According to r²SCAN+rVV10, the reaction O-H* + TiI4 → O-TiI3* + HI (first ligand exchange) on α-cristobalite SiO2(101) surface with 4.9 single silanol groups/nm² (1.63 nm² cell) has a highest occupied level of the slab relative to the vacuum level before the reaction of -8.31 eV, an E_LUMO − E_vac of the slab before reaction of -1.60 eV, a top of the slab's occupied states referenced to vacuum after the step once any gaseous product has left of -7.03 eV and an energy of the slab's lowest unoccupied state relative to the vacuum level after reaction and removal of any gas-phase product of -4.32 eV. At the r²SCAN+rVV10 level, F-adsorbed Si(100) (θ = 1.7 F/nm², clean starting surface: p(2×2), buckled dimers) (1.18 nm² cell) (remark: this method missed its lab check on level shifts) shows an E_VBM − E_vac of the slab of -5.64 eV and a conduction band edge position of the slab vs. vacuum of -5.10 eV.